Simulation summary

Task: estimate the HSE06 result for F$_2$K$_3$O$_{24}$S$_3$Sr$_7$V$_3$ [P3].
Answer: heat of formation -2.65 eV/atom

Task: estimate the r2SCAN result for a Co$_2$Pd$_3$Sn$_4$Ti$_4$(100) slab [P4$_2$/nmc].
Answer: E$_{surf}$ 1.67 J m-2

Task: estimate the r2SCAN result for MgMn$_2$Zn [P3m1].
Answer: modulus of rigidity 45 GPa and elastic modulus 109 GPa

Task: estimate the r2SCAN+rVV10 result for Ag$_4$MnO$_3$S [P1].
Answer: heat of formation -0.90 eV/atom

Q: What does r2SCAN+rVV10 give for Sc2Si5Sb3 [P21/m]?
A: The heat of formation is -0.39 eV/atom.

Q: What does r2SCAN give for Sr5GeAs2 [Pnma]?
A: The ρ$_{calc}$ is 4.03 g/cc, the E$_{hull}$ (compound itself excluded from the hull) is 9 meV/atom and the cohesive energy E$_c$ is 3.40 eV/atom.

Q: What does r2SCAN give for ScWCu2C [R-3m]?
A: The volume per atom is 12.9 Å^3/atom.

Task: estimate the r2SCAN result for Ge$_6$RuV$_2$ [C222].
Answer: volume per atom 14.4 Å^3/atom